Calculated properties

Calculations on AcBLi2SSe3 [Cm] with r2SCAN+D3(BJ)-ATM+SOC yield a volume per atom of 21 Å3/atom.

Calculations on MgTlO6I [P312] with revTPSS yield a volume per atom of 12 Å3/atom.